First-principles data

Task: estimate the PET-MAD-S 1.6 (machine-learned potential) result for Si3Ge2Sn (I-4m2) (remark: without LO-TO splitting).
Answer: highest Γ-point phonon frequency 459 cm-1

Q: What does PBEsol give for CdMg6S7 (R3m) (remark: without LO-TO splitting)?
A: The highest Γ-point phonon frequency is 410 cm-1.

Q: What does PBEsol give for Li2GeSe3 (Imm2) (ε_biax = -1% in the (001) plane) (remark: without LO-TO splitting)?
A: The highest Γ-point phonon frequency is 370 cm-1.

Task: estimate the r2SCAN result for In5N3Sb2 (R-3m) (in the In5N3As2 lattice) (remark: without LO-TO splitting).
Answer: highest Γ-point phonon frequency 454 cm-1

Task: estimate the GFN1-xTB (tight binding) result for Zr2SeS (Imma) (remark: doubtful: it relaxed to a cell whose proportions differ from the given one's by over 8%; without LO-TO splitting).
Answer: highest Γ-point phonon frequency 194 cm-1

Q: What does PET-MAD-S 1.6 (machine-learned potential) give for Ba2Ag2SeTeF2 (P4mm) (-1.5% biaxial strain in the (100) plane) (remark: without LO-TO splitting)?
A: The highest Γ-point phonon frequency is 258 cm-1.

Q: What does PBEsol give for Ba2AuIn3 (Cm) (pressurized to 4 GPa) (remark: without LO-TO splitting)?
A: The highest Γ-point phonon frequency is 155 cm-1.

Task: estimate the r2SCAN result for CaPd3B (P4mm) (+1.5% [001]/[110] shear strain) (remark: without LO-TO splitting).
Answer: highest Γ-point phonon frequency 524 cm-1

Q: What does PBEsol give for GaBAsSb (Pmm2) (remark: without LO-TO splitting)?
A: The highest Γ-point phonon frequency is 558 cm-1.

Task: estimate the r2SCAN result for BaCaF4 (Cmc21) (remark: without LO-TO splitting).
Answer: highest Γ-point phonon frequency 437 cm-1

Task: estimate the r2SCAN result for KScO2 (P63/mmc) (remark: without LO-TO splitting).
Answer: highest Γ-point phonon frequency 614 cm-1

Task: estimate the PBEsol result for TiSiP2 (Pm) (remark: without LO-TO splitting).
Answer: highest Γ-point phonon frequency 506 cm-1

Q: What does r2SCAN give for InGaAlP3 (Pmm2) (remark: without LO-TO splitting)?
A: The highest Γ-point phonon frequency is 442 cm-1.

Q: What does r2SCAN give for ScPt5Al2 (I4/mmm) (on the lattice of YPt5Al2) (remark: without LO-TO splitting)?
A: The highest Γ-point phonon frequency is 335 cm-1.

Q: What does PET-OMat-S+D3(BJ) (machine-learned potential) give for Bi3SbSe2Te4 (R3m) (-1.5% uniaxial strain along [1-100]) (remark: without LO-TO splitting)?
A: The highest Γ-point phonon frequency is 171 cm-1.

Task: estimate the PET-OMat-S (machine-learned potential) result for BaCaZn2Ge2 (P-3m1) (in the BaCaZn2Sn2 lattice) (remark: doubtful: it relaxed to a cell whose proportions differ from the given one's by over 8%; without LO-TO splitting).
Answer: highest Γ-point phonon frequency 160 cm-1